DFT results

| Crystal | Space group | Functional | Remark | Enthalpy of mixing ΔH_mix from the I4/mmm end members K4OBr2 and Na4OBr2 [meV per atom] |
|---|---|---|---|---|
| K2Na2OBr2 | I4/mmm | MACE-MPA-0 (machine-learned potential) | doubtful: the cell and its end members may not have kept one structure | 67.22 |